Computed values

[r2SCAN meta-GGA] NbS4 (P4/mcc): polarization-dependent reflectance difference (633 nm) = 18 points, mean imaginary relative permittivity ε″ due to interband transitions in the 800–2500 nm range = 0.4, mean absorption cross section per unit volume of a small sphere in water at wavelengths from 700 to 1350 nm = 6.6 μm² per μm³, mean absorption cross section per unit volume of a small sphere in water at wavelengths from 400 to 700 nm = 7.0 μm² per μm³
[HSE06 with spin-orbit coupling] PbC2N2H7I2Br (P1): Rashba contribution to the spin texture at the conduction band edge (HSE06) = 98 %, Rashba-like share of the spin pattern at the top of the valence band (HSE06 hybrid functional) = 84 %
[HSE06 hybrid DFT] CuAu-I GaAlAs2, temperature: 300: lattice thermal conductivity along the most conductive direction at 300 K from the Boltzmann transport equation with HSE06 = 45.63 W/m·K, mean phonon thermal conductivity κ_ph at 300 K for isotopically pure material (Boltzmann transport, HSE06) = 44.30 W/m·K, 4-phonon scattering normalised by total scattering for heat-transporting modes at 300 K (phonon Boltzmann equation, HSE06 hybrid DFT) = 10.1 %, phonon MFP at 50% of cumulative κ_L at 300 K from the HSE06 Boltzmann transport equation = 265.8 nm, HSE06 lattice thermal conductivity in the a direction at 300 K from the phonon BTE = 45.63 W/m·K, lattice thermal conductivity κ_b at 300 K from HSE06 BTE calculations = 45.63 W/m·K [experiment: Al0.5Ga0.5As (alloy, F-43m): thermal conductivity 11 W/(m K) (alloy)]
[HSE06 hybrid DFT] ZnBeSe2 (P-4m2): theoretical electronic band gap = 3.45 eV
[HSE06 hybrid DFT] Rb2CdGeTe4 (I-42m): magnetic moment = 0.00 μ_B/atom
[r2SCAN meta-GGA] Li2In3Sn3 (P-3m1): majority-minus-minority spin polarisation of the current = 0.00 %, min. plasma freq. over all directions = 2.31 eV, largest plasma energy ħω_p along any direction = 3.25 eV, resistivity × mean free path (ρλ) = 35.2 10⁻¹⁶ Ω m², ρ × λ (best axis) = 29.6 10⁻¹⁶ Ω m², resistivity scaling figure of merit ρ_0 × λ (worst axis) = 56.4 10⁻¹⁶ Ω m²
[r2SCAN meta-GGA] Bi2SeS2 (Pnma): bulk elastic modulus = 28 GPa
[AMSET (on r²SCAN's bands)] MgAl2S4 (magnesium thioaluminate) (Fd-3m), wavelength: 248, thickness: 2000, diameter: 50, bias: 3, gap: HSE06, bands: semilocal: μ_n (photodiode) = 132.4 cm² V⁻¹ s⁻¹, hole mobility in the photodiode = 21.4 cm² V⁻¹ s⁻¹
[r2SCAN meta-GGA] Ta4CN3 (P-6m2): formation energy per atom = -1.09 eV per atom
[derived from AMSET without the carriers' screening of phonons (r²SCAN's bands fitted to HSE06's, with spin-orbit coupling), and from the phonons' Boltzmann equation (r²SCAN+rVV10)] Sb2Se2S (Pnma), temperature: 300: dimensionless figure of merit at 900 K, optimised over electron concentration, with the phonon thermal conductivity scaled from 300 K = 0.96
[HSE06 hybrid DFT] CoSbSe (P213), carriers: both: minimum vertical separation between the two highest valence bands near the VBM (HSE06) = 0.46 eV, m*_max over both carrier types and all directions (HSE06) = 1.83 m0
[r2SCAN meta-GGA] CaLa3Rh4O14 (Pmma), (011)-oriented surface: E_surf = 1.03 J/m^2
[r²SCAN, Reuss's bound at 300 K] WRe4Al4 (I4/mmm): bulk modulus (Reuss bound) at 300 K calculated with r²SCAN = 236.1 GPa
[r2SCAN meta-GGA] Ba2Sn3O8 (C2/m): lattice thermal conductivity along the a axis at 300 K from the Boltzmann transport equation with r2SCAN = 5.23 W/m·K, b-axis lattice thermal conductivity at 300 K from the Boltzmann transport equation with r2SCAN = 6.49 W/m·K, lattice thermal conductivity along [001] at 300 K obtained by solving the BTE with r2SCAN force constants = 8.00 W/m·K, phonon mean free path at 50% cumulative lattice thermal conductivity at 300 K (BTE, r2SCAN) = 61.9 nm, average lattice thermal conductivity κ_L at 300 K without isotope scattering (Boltzmann transport equation, r2SCAN) = 6.62 W/m·K, r2SCAN BTE 4ph share of heat-carrying phonon scattering at T = 300 K = 3.6 %
[r2SCAN meta-GGA] alpha-magnesium silver antimonide: formation energy per atom = -0.26 eV per atom
[r²SCAN+rVV10] Cs5SnSbP2 (Pnma): bulk elastic modulus = 17 GPa